Crystal	Space group	Case	Method	Remark	Result
IrCo3Ni4	C2/m, no. 12	neutral cobalt-on-iridium antisite defect (Co_Ir), 32-atom cell, from the pure elements	optPBE-vdW	doubtful: it includes the strain energy of another functional's geometry	ΔE_f -0.6 eV
ordered AlP0.75As0.25	P3m1, no. 156	(11-20) slab, 5.8 Å film	DFT (r2SCAN)	-	VBM depth below vacuum 5.9 eV